1. Ti₂CoNi₂Si₄ (titanium cobalt nickel silicide) (P3m1), (112̄0) surface, 5.8-Å-thick slab: HSE06 (remark: doubtful: it includes the strain energy of another functional's geometry) specific surface energy 2.2 J/m^2
2. Ti4TaRu3Cu2 (R3m), (11-20) surface, 8.7 Å film: HSE06 (remark: doubtful: it includes the strain energy of another functional's geometry) specific surface energy 2.2 J/m^2
3. Na₂Cu₂ZrS₄ (sodium copper zirconium sulfide) (C2/m), (0 1 0) surface, 7.4-Å-thick slab: MACE-MPA-0 (machine-learned potential) specific surface energy 0.6 J/m^2
4. intermetallic Pd₄Ag (Immm), (0 0 1) surface, 13.8-Å-thick slab: PBEsol specific surface energy 2.0 J/m^2